r²SCAN run on CaRuPtSi2 (space group No. 119) finished: volume = 17 Å³/atom
PBEsol run on MgYCu2Ga2 (space group P-3m1) (remark: without LO-TO splitting) finished: highest zone-center phonon frequency = 257 cm-1
PBEsol run on TaPd2Al (space group Cmmm) finished: calculated band gap = 0.0 eV
LDA (VWN) run on VTe2 (space group No. 187), +2% equibiaxial strain in (0001) finished: calculated band gap = 0.0 eV
HSE06 run on Sr2AgAuO4 (space group C2/m), -0.5% biaxial strain in the (100) plane finished: volume = 16 Å³/atom
r²SCAN run on Pb2SnSe3 (space group No. 59) finished: volume = 29 Å³/atom
MS-B86bl run on B3PAsSb (space group No. 156), -2.25% equibiaxial strain in (0001) finished: energy relative to the unstrained cell = 16.42 meV/atom, mean in-plane stress, positive in tension = -8.265 GPa
HSE06 run on BeZnCdS2Se (space group No. 4) finished: hole mass (harmonic mean over directions) = 0.419 m_e, shear modulus (Hill average) = 32.93 GPa, Young's modulus (Hill average) = 85.64 GPa, highest zone-centre vibration of the computed cell = 547.7 cm⁻¹, energy of mixing from Be2CdS2Se and Zn2CdS2Se in the Cmc21 structure = 4.201 meV/atom, Poisson's ratio (Hill average) = 0.300
LDA run on W5TaN6 (space group No. 156) finished: density of states within about 0.4 eV of the Fermi level = 0.649 states/eV per atom
LDA run on Ge2ZrTiO8 (space group No. 35) finished: calculated band gap = 1.6 eV
HISS run on Ti5Ta (space group No. 189) (remark: doubtful: the cell is unstable against strain in DFT) finished: shear modulus (Hill average) = 50.65 GPa, Young's modulus (Hill average) = 136.3 GPa, elastic constant C11 = 209.8 GPa, elastic constant C12 = 151.2 GPa, elastic constant C13 = 75.39 GPa, elastic constant C33 = 302.1 GPa
r²SCAN run on KVOBr3Cl (space group No. 1) finished: lowest optical phonon at the zone centre (negative if imaginary) = 53.05 cm⁻¹